Computed values

We ran PET-OMat-S (machine-learned potential) on rhombohedral SnAlZn5Ag (No. 160) and found that its elastic modulus C11 is 75.39 GPa, its elastic modulus C12 is 63.29 GPa, its elastic modulus C13 is 41.71 GPa, its elastic modulus C33 is 80.19 GPa and its elastic modulus C44 is 0.85 GPa.
We ran DFT-PBEsol on Au3Pd4Sn2 (P-3m1) and found that its elastic modulus C11 is 109.2 GPa, its elastic modulus C12 is 115.8 GPa, its elastic modulus C13 is 113.5 GPa, its elastic modulus C33 is 170.3 GPa and its elastic modulus C44 is 53.81 GPa.
We ran DFT-r2SCAN on cubic silver oxide (No. 224) and found that its elastic modulus C11 is 84.60 GPa, its elastic modulus C12 is 83.04 GPa and its elastic modulus C44 is -0.85 GPa.
We ran PET-OMat-S (machine-learned potential) on trigonal Mo2Hf4BN (No. 164) and found that its elastic modulus C11 is 92.99 GPa, its elastic modulus C12 is 295.2 GPa, its elastic modulus C13 is 124.0 GPa, its elastic modulus C33 is 245.6 GPa and its elastic modulus C44 is 23.24 GPa.
When trigonal MoWSi (No. 156) is calculated with PET-OMat-S (machine-learned potential), the elastic modulus C11 is 220.8 GPa, the elastic modulus C12 is 223.5 GPa, the elastic modulus C13 is 194.4 GPa, the elastic modulus C33 is 370.7 GPa and the elastic modulus C44 is 27.87 GPa.
When trigonal Sn2CdSSe2 (No. 156) (in the PbSn2SSe2 lattice) is calculated with PET-OMAD-S (machine-learned potential) (remark: doubtful: a control may not isolate what it is meant to, or may not be quite as described), the elastic modulus C11 is 44.60 GPa, the elastic modulus C12 is 32.31 GPa, the elastic modulus C13 is 4.93 GPa, the elastic modulus C33 is 11.29 GPa and the elastic modulus C44 is -10.23 GPa.
We ran PET-MAD-S 1.6 (machine-learned potential) on Li2PbGeSe4 (I-4) and found that its elastic modulus C11 is 36.57 GPa, its elastic modulus C12 is 23.53 GPa, its elastic modulus C13 is 25.77 GPa, its elastic modulus C33 is 40.36 GPa and its elastic modulus C44 is -8.51 GPa.
We ran DFT-r2SCAN on antifluorite magnesium germanide (in the Mg2Si lattice) (remark: doubtful) and found that its elastic modulus C11 is 129.6 GPa, its elastic modulus C12 is 25.20 GPa, its Poisson's ratio (Voigt–Reuss–Hill average) is 0.168 and its polycrystalline longitudinal sound velocity is 6.365 km/s. As measured, unstrained Mg2Ge (Fm-3m) has a C11 of 118 GPa (single crystal, 298 K, adiabatic) and a C12 of 23 GPa (single crystal, 298 K, adiabatic).
We ran DFT (LDA) on cubic Na2O (sodium oxide) (No. 224) (remark: doubtful: the cell is unstable against strain in DFT) and found that its elastic modulus C11 is 30.01 GPa, its elastic modulus C12 is 36.79 GPa and its elastic modulus C44 is 14.53 GPa.
When trigonal Bi2S2Se (No. 164) is calculated with PBE+D3(BJ) (remark: doubtful: the cell is unstable against strain in DFT), the elastic modulus C11 is 15.20 GPa, the elastic modulus C12 is 24.17 GPa, the elastic modulus C13 is 18.66 GPa, the elastic modulus C33 is 32.10 GPa and the elastic modulus C44 is -3.81 GPa.
We ran SevenNet-l3i5 (machine-learned potential) on La (Im-3m) (remark: doubtful: the cell is unstable against strain in DFT) and found that its elastic modulus C11 is 18.82 GPa, its elastic modulus C12 is 31.09 GPa and its elastic modulus C44 is 12.48 GPa. In experiments on La (Im-3m), the C44 is 10 GPa (bcc, bcc phase, stabilised by temperature).
When tetragonal C5HfN8 (No. 82) is calculated with PET-OMat-S (machine-learned potential), the elastic modulus C11 is 136.2 GPa, the elastic modulus C12 is 163.6 GPa, the elastic modulus C13 is 84.16 GPa, the elastic modulus C33 is 421.8 GPa and the elastic modulus C44 is 47.66 GPa.
We ran PET-OMat-S (machine-learned potential) on cubic Rh3O4 (No. 227) (in the Co3O4 lattice) and found that its elastic modulus C11 is 355.1 GPa, its elastic modulus C12 is 576.1 GPa and its elastic modulus C44 is 96.23 GPa.
We ran SevenNet-0 (machine-learned potential) on rhombohedral CdCaLi4Si2 (No. 166) and found that its elastic modulus C11 is 81.53 GPa, its elastic modulus C12 is 22.38 GPa, its elastic modulus C13 is 11.20 GPa, its elastic modulus C33 is 91.97 GPa and its elastic modulus C44 is -0.01 GPa.
When WS3 (P4/nmm) is calculated with DFT-PBEsol (remark: doubtful: it relaxed to a cell whose proportions differ from the given one's by over 8%), the elastic modulus C11 is 98.09 GPa, the elastic modulus C12 is 58.90 GPa, the elastic modulus C13 is 10.72 GPa, the elastic modulus C33 is 17.05 GPa and the elastic modulus C44 is -0.34 GPa.
We ran rev-vdW-DF2 on tetragonal SnPbS2 (No. 99) (remark: doubtful: the cell is unstable against strain in DFT) and found that its elastic modulus C11 is 31.27 GPa, its elastic modulus C12 is 73.87 GPa, its elastic modulus C13 is 19.26 GPa, its elastic modulus C33 is 30.92 GPa and its elastic modulus C44 is 6.38 GPa.